trigonal Ti$_{10}$Ta$_{5}$C$_{12}$ in P31m, (2$\bar{1}$$\bar{1}$2) surface by r²SCAN → surface formation energy 2.55 J m⁻²
hexagonal ScW$_{2}$C$_{3}$ in P6$_{3}$/mmc by r²SCAN → formation energy per atom -0.25 eV atom⁻¹
triclinic Li$_{2}$CrW$_{2}$O$_{8}$ in P$\bar{1}$ by r²SCAN+U → bulk elastic modulus 123 GPa
Fe2Ga in P6222 by r²SCAN → mass density 8.01 g/cm³, ΔE vs. competing phases 38 meV/atom, E$_{coh}$ 4.14 eV atom⁻¹, DOS at E$_{F}$ 0.29 per eV per atom
orthorhombic Li$_{2}$Th$_{2}$Si$_{3}$ in Cmcm by r²SCAN → formation energy per atom -0.59 eV atom⁻¹
baddeleyite-type TiO$_{2}$ by r²SCANh → total magnetic moment per atom 0.00 Bohr magnetons per atom
rhombohedral Cs$_{8}$Ga$_{27}$Sb$_{19}$ in R3 by r²SCAN+rVV10 → shear modulus 33 GPa, elastic modulus 80 GPa
rhombohedral Zn$_{3}$TeO$_{6}$ in R$\bar{3}$ by r²SCAN → bulk elastic modulus 138 GPa
Li2BaY4Te6 in P3m1 by r²SCAN → mean atomic volume 29.8 Å3/atom
Sr3Bi2O in Cmcm, (110) surface by r²SCAN+rVV10 → surface formation energy 0.65 J m⁻²
tetragonal TeSe in P4/nmm by r²SCAN+rVV10 → mass density 5.81 g/cm³, ΔE vs. competing phases 211 meV/atom, E$_{coh}$ 2.41 eV atom⁻¹, DOS at E$_{F}$ 0.64 per eV per atom
orthorhombic Ca$_{2}$OBr$_{2}$ in Ibam by r²SCAN, averaged at 300 K, over all directions → mean hole effective mass m$_{h}$* 2.35 m₀
tetragonal Gd$_{2}$Ta$_{2}$O$_{5}$N$_{2}$ in I4$_{1}$22 by HSE06 → computed band-gap energy 3.93 eV
CaSnO3 in R-3, temperature: 500 by r²SCAN → phonon thermal conductivity along the c axis at 500 K from r2SCAN Boltzmann transport calculations 5.23 W/m-K
Ti7Cd3C4 in R-3m by r²SCAN → mass density 6.02 g/cm³, ΔE vs. competing phases -2 meV/atom
tetragonal AlIrO$_{4}$ in I4$_{1}$md by r²SCAN → formation energy per atom -1.88 eV atom⁻¹